Formula	Symmetry	Case	Theory	Remark	ΔH_f [eV/atom]	experimental value
ordered K0.75Na0.25NbO3	Im-3m	-	SevenNet-l3i5+D3(BJ) (machine-learned potential)	-	-2.48	-
RhLiK2F6	Fm-3m	-	DFT (PBEsol)	-	-2.43	-
GaAlMg5Ca	C2/c	-	r2SCAN meta-GGA	-	-0.13	-
WV2TaTe8	Imm2	-	rVV10	-	-0.16	-
InGaAl4Sb2As4	Cm	-	r2SCAN meta-GGA	-	-0.42	-
BiTe2	C2/m	-	HSE06+D3(BJ)	doubtful: it includes the strain energy of another functional's geometry	-0.14	-
ordered In3Se0.25S0.75	R-3m	-	PET-OMat-S (machine-learned potential)	-	-0.20	-
Sr2NiCu3Si2	P3m1	-	MACE-MPA-0 (machine-learned potential)	-	-0.35	-
MgScPt	Pnma	-	HSE06 hybrid DFT	doubtful: it includes the strain energy of another functional's geometry	-1.00	-
Rb2PoCl6	I4/m	-	r2SCAN meta-GGA	-	-1.56	-
Sc4Cu4Al4InSn3	Immm	-	r2SCAN meta-GGA	-	-0.35	-
ordered Sc0.4In0.4Ga0.2N	Immm	-	SevenNet-l3i5 (machine-learned potential)	-	-0.64	-
BiTe2Br4	P-1	-	r2SCAN+D3(BJ)	-	-0.69	-
CsKNa2Te2	P-3m1	-	SCAN	doubtful: it includes the strain energy of another functional's geometry	-1.15	-
Ag5Ni3	Cmmm	-	DFT-LDA	doubtful: it includes the strain energy of another functional's geometry	0.26	-
CrMoW2N4	P-62m	-	PET-OMat-S (machine-learned potential)	-	-0.37	-
ordered Ga0.5Al0.5As0.125P0.125Sb0.75	Cm	-	r2SCAN meta-GGA	-	-0.25	-
PdNi5Te4Se4	Imm2	-	mBEEF	doubtful: it includes the strain energy of another functional's geometry	-0.27	-
CuAu3	R-3m	-	DFT (PBEsol)	-	0.00	CuAu3 (phase not stated): formation enthalpy = -16.1 kJ/mol (298 K)
ZnCd6Se3Te4	Cm	-	HSE06 hybrid DFT	-	-0.67	-
TaMoSe3Te	Cm	sheet, 1 layer	MS-B86bl	doubtful: it includes the strain energy of another functional's geometry	-0.62	-
Al4CuNiWRu	Fmm2	-	r2SCAN-L	doubtful: it includes the strain energy of another functional's geometry	-0.37	-
ordered AlP0.4As0.6	Imm2	-	WC	doubtful: it includes the strain energy of another functional's geometry	-0.51	-
ordered La2Pt3Zn0.5Hg0.5Sn4	I-42m	-	DFT (PBEsol)	-	-0.82	-
beta-MoGe2	-	-	SCAN+rVV10	doubtful: it includes the strain energy of another functional's geometry	-0.23	-
Ga5Co6Hf	Cmmm	-	HSE06 hybrid DFT	doubtful: it includes the strain energy of another functional's geometry	-0.23	-
ordered Ba2Cu2Te0.5S0.5Se2	P-1	-	DFT-LDA	doubtful: it includes the strain energy of another functional's geometry	-1.13	-
Sc5RbTe2Se6	Cm	-	PET-OMat-S (machine-learned potential)	-	-1.58	-
Co3FeSc2	P63/mmc	-	HSE06 hybrid DFT	doubtful: it includes the strain energy of another functional's geometry	-0.21	-
Sr2NiSbO6	Fm-3m	-	SCAN	-	-2.21	-
CuAg4	P4/mmm	-	r2SCAN+D3(BJ)	-	0.05	-
Y3ScIr4	P4/mmm	-	PET-OMat-S (machine-learned potential)	-	-0.84	-